intermetallic La2AgIn3 (P3m1) was studied in r²SCAN, where its G equals 35.4 GPa, its E equals 88.2 GPa, its Poisson's ratio equals 0.25, its density ρ equals 7.25 g/cm^3, its modulus of hydrostatic compression equals 56.4 GPa and its universal anisotropy index (5G_V/GR + KV/KR − 6) equals 0.37. intermetallic SrMg5Ni2 (Immm) was studied in r²SCAN, where its G equals 22.0 GPa, its E equals 56.6 GPa, its Poisson's ratio equals 0.29, its density ρ equals 3.13 g/cm^3, its modulus of hydrostatic compression equals 43.5 GPa and its universal anisotropy index (5G_V/GR + KV/KR − 6) equals 0.51. Within r²SCAN, Ni3RhAs8 (nickel rhodium arsenide) (P2/m) is found to have a G of 70.8 GPa, an E of 180 GPa, a Poisson's ratio of 0.27, a density ρ of 7.31 g/cm^3, a modulus of hydrostatic compression of 129 GPa and a universal anisotropy index (5G_V/GR + KV/KR − 6) of 1.3. Within r²SCAN, Fe2Ge (P-3m1) is found to have a G of 29.5 GPa, an E of 82.7 GPa, a Poisson's ratio of 0.40, a density ρ of 8.29 g/cm^3, a modulus of hydrostatic compression of 142 GPa and a universal anisotropy index (5G_V/GR + KV/KR − 6) of 22. Within r2SCAN+rVV10, Ca2RhSi (calcium rhodium silicide) (R3m) is found to have a G of 12.2 GPa, an E of 32.9 GPa, a Poisson's ratio of 0.35, a density ρ of 3.19 g/cm^3, a modulus of hydrostatic compression of 32.8 GPa and a universal anisotropy index (5G_V/GR + KV/KR − 6) of 2.8. Within r²SCAN, Sr3Cu2RhO9 (strontium copper rhodium oxide) (P-3m1) is found to have a G of 71.7 GPa, an E of 186 GPa, a Poisson's ratio of 0.30, a density ρ of 6.03 g/cm^3, a modulus of hydrostatic compression of 152 GPa and a universal anisotropy index (5G_V/GR + KV/KR − 6) of 0.11. Within r²SCAN, intermetallic Ca2In8Bi (P4/mmm) is found to have a G of 14.4 GPa, an E of 38.5 GPa, a Poisson's ratio of 0.34, a density ρ of 6.59 g/cm^3, a modulus of hydrostatic compression of 39.3 GPa and a universal anisotropy index (5G_V/GR + KV/KR − 6) of 0.31. Within r2SCAN+rVV10, Cd2(C4O4)(OH)2 (Pbca) is found to have a G of 21.5 GPa, an E of 57.4 GPa, a Poisson's ratio of 0.33, a density ρ of 3.93 g/cm^3, a modulus of hydrostatic compression of 55.7 GPa and a universal anisotropy index (5G_V/GR + KV/KR − 6) of 0.81.